Computed values

ordered Sn₀.₂Ge₀.₈Se₀.₂Te₀.₈ (Cm) (-2% isotropic strain within the (010) plane) was studied in PBEsol, where its cell volume per atom equals 25 Å³/atom.
ordered Ga₀.₆₂₅Al₀.₃₇₅P₀.₅As₀.₅ (R3m) (+2% isotropic strain within the (101̄0) plane) was studied in PBEsol, where its cell volume per atom equals 22 Å³/atom.
InGaPAs (P3m1) was studied in PBE, where its cell volume per atom equals 25 Å³/atom.
ordered Ca₀.₅Sr₀.₅HfO₃ (Amm2) was studied in PBEsol, where its cell volume per atom equals 14 Å³/atom.
Ta₃CN₂ (Amm2) (+1% isotropic strain within the (010) plane) was studied in PET-OMAD-S (machine-learned potential), where its cell volume per atom equals 12 Å³/atom.
Within PW91, Na₂Hg₂CTe (P6̄m2) (remark: doubtful: it relaxed to a cell whose proportions differ from the given one's by over 8%) is found to have a cell volume per atom of 27 Å³/atom.
Within PBEsol, Na₂Hf₃Cl₈ (R3̄m) is found to have a cell volume per atom of 21 Å³/atom.
Cu₂CdTiTe₄ (I4̄2m) (uniaxial [110] strain of -0.5%) was studied in PBEsol, where its cell volume per atom equals 29 Å³/atom.
Within PET-OMAD-S (machine-learned potential), zinc-blende AlP (F-43m) (+1.5% biaxial strain in the (001) plane) is found to have a cell volume per atom of 21 Å³/atom.
Within PBEsol, PbZn₄Te₅ (R3m) is found to have a cell volume per atom of 31 Å³/atom.
Within WC, ordered Mg₀.₅Hg₀.₅Te (P3m1) is found to have a cell volume per atom of 35 Å³/atom.
CaMgPI (R3m) was studied in AM05, where its cell volume per atom equals 26 Å³/atom.